Simulation summary

r2SCAN meta-GGA predicts that an N dangling bond (two Si back-bonds) carrying added F in the interface region of Si3N4 on polar GaN (1.8 Å deep in a-Si3N4 on N-face GaN (000-1), interface 2) (remark: one site in one model; one charge is only metastable; the glass itself may hold the carrier; a lower structure may be missing; the passivant doesn't stay bonded at the defect; the defect moves or rebonds away from this site; the carrier is trapped on other atoms nearby; the same calculation in HSE06 missed its lab check) has a thermodynamic charge transition level ε(+1/-1) referenced to the GaN valence band maximum of 0.13 eV.

HISS predicts that an O-vacancy–2H complex near the interface of a SiO2 overlayer on GaN(1-100) (distance from interface 1 into the amorphous SiO2: 0.7 Å) (remark: one site in one model; includes a wider rearrangement of the stack; the same calculation in HSE06 missed its lab check) has a thermodynamic charge transition level ε(+2/0) referenced to the GaN valence band maximum of 2.63 eV.

HSE06 hybrid DFT gives V_O near the Al2SiO5/GaN(0001) interface (d = 3.0 Å into a-Al2SiO5 from interface 1 (GaN Ga face (0001) / Al2SiO5), site bonded to 1×Al + 1×Si) (remark: one site in one model; a metastable level; includes a wider rearrangement of the stack; not converged with the cell's size; a lower structure may be missing; this method missed its lab check) a thermodynamic charge transition level ε(+2/+1) referenced to the GaN valence band maximum of 3.06 eV, a depth of the (+2/+1) level below the GaN conduction band minimum of 0.15 eV, a (+2/+1) charge transition level above the VBM of amorphous Al2SiO5 of 3.89 eV and a trap depth below the conduction band of amorphous Al2SiO5, +2/+1 transition of 1.83 eV.

r2SCAN meta-GGA predicts that N-on-O substitution close to the Al2O3/GaN(0001) heterointerface (4.7 Å deep in a-Al2O3 on Ga-face GaN (0001), interface 1, 3 Al neighbours) (remark: one site in one model; one charge is only metastable; the glass itself may hold the carrier; the same calculation in HSE06 missed its lab check) has a thermodynamic charge transition level ε(+1/0) referenced to the GaN valence band maximum of -0.53 eV.

TASK predicts that an N vacancy near the pseudomorphic Al0.5Ga0.5N/GaN(0001) interface (N-polar (000-1) GaN/Al0.5Ga0.5N interface 2, 1.5 Å into the Al0.5Ga0.5N, site with 2 Al and 2 Ga bonds) (remark: one site in one model; the same calculation in HSE06 missed its lab check) has a thermodynamic charge transition level ε(+1/0) referenced to the GaN valence band maximum of 2.77 eV and a thermodynamic charge transition level ε(0/-1) referenced to the GaN valence band maximum of 3.06 eV.